B_i migration in cubic Ir (iridium) (space group Fm-3m, cubic) (at the top of the highest barrier on the 3D diffusion pathway, 4 Ir neighboring B) was studied in r2SCAN, where its minimum B-Ir distance equals 1.89 Å, its shortest distance from B to any Ir site of the undistorted host lattice equals 1.59 Å and its site-to-site distance d for the B jump equals 1.66 Å.